Task: estimate the TASK on r²SCAN+rVV10 geometries result for HfS2 (P-3m1) with P on 2.08% of the S sites (6.2×10²⁰ cm⁻³) (bulk layered structure, periodically repeated neutral impurities, r2SCAN+rVV10 lattice of the pure host, spin-orbit coupling not included) (remark: not checked against measurements; the valence band edge is ill-defined).
Answer: calculated mean energy of the minority-spin P p level in the gap above the valence band edge 0.62 eV, calculated minority-spin P p gap-level bottom above the VBM 0.57 eV, calculated upper edge of the minority-spin phosphorus p level in the band gap above the valence-band maximum 0.67 eV, occupation of the P p level in the gap, minority spin 0.0 % and P weight of the minority-spin P p gap level 37 %